{"formula": "an intermediate of the gas-phase ligand exchange ScCl3 + Ga(CH3)3 → Sc(CH3)Cl2 + Ga(CH3)2Cl", "case": "singlet, with both the old and the new bonds", "xc": "ωB97X-D3(BJ)", "Ga-Cl bond distance (bond that forms during the reaction) [Å]": 2.46, "Mayer bond index of the Ga-Cl bond that the reaction creates": 0.34}
{"formula": "Ga₃AlP₄", "sg": "P4̄3m", "case": "substitutional vanadium on the Ga site, ordered alloy, chemical potentials referenced to the elemental phases", "xc": "r²SCAN with HSE06 band edges", "remark": "not checked against measurements", "defect formation energy at mid-gap [eV]": 0.73, "favored charge state for the Fermi level at the gap center [e]": 0.00}
{"formula": "Mo (molybdenum)", "sg": "Im3̄m", "case": "Mn_Mo + H_i defect complex, periodic simulation cell of 108 sites", "xc": "PBEsol on rescaled r²SCAN geometries", "remark": "not checked against measurements; the functionals find different magnetic states; only an order of magnitude, with no vibrational entropy", "log10 of the equilibrium association constant K = [XY]/([X][Y]) in dilute solution at 100 °C (pair and free-solute concentrations per host atom)": 4.6, "log10 of the equilibrium association constant K = [XY]/([X][Y]) in dilute solution at 400 °C (pair and free-solute concentrations per host atom)": 2.8}
{"formula": "OH/H-terminated Ge(100)-(2×1) (one of each per dimer, all OH on the same side of the dimer row)", "case": "band of the Ge-O stretch of OH bonded to Ge (4 modes per cell) at the reacting site before the step O-H* + SiMe3(NMe2) → O-SiMe3* + HNMe2, 1.3 nm² surface cell", "xc": "r²SCAN+rVV10", "remark": "not checked against measurements", "infrared band strength per cell for out-of-plane polarisation [km/mol]": 100}